Computed values

Mg-La-Ga compound MgLaGa4 (space group F-43m, #216)
functional: HSE12
near-Fermi-level density of states (DOS, window half-width ≈ 0.4 eV): 0.575 states/eV per atom

CaLaTeSe (space group P4mm, #99), SL with (m, n) = (2, 2)
functional: DFT-r2SCAN
near-Fermi-level density of states (DOS, window half-width ≈ 0.4 eV): 0.396 states/eV per atom